{"formula": "TiWMoAl₉", "sg": "No. 42", "xc": "rev-vdW-DF2", "DOS near EF (about ±0.4 eV) [states/eV per atom]": 0.363}
{"formula": "Hf₂Nb₄CN₅", "sg": "No. 156", "case": "neutral vacancy on the Nb sublattice (site 4 of 4), 48-atom supercell", "xc": "PBEsol", "DOS near EF (about ±0.4 eV) [states/eV per atom]": 0.307}